Computed values

Formula	Symmetry	Case	Theory	Remark	Harmonic vibrational frequency [cm-1]	Harmonic vibrational frequency with the defect's ¹¹B replaced by ¹⁰B [cm-1]
wurtzite AlN	P6₃mc	boron atom occupying an aluminum lattice site paired with a nitrogen vacancy defect, charge -1, C1 symmetry, local vibrational mode: the only one, mostly of atoms other than the defect's B, in a phonon gap	r2SCAN	its lab check passed, but had no case like this	596	599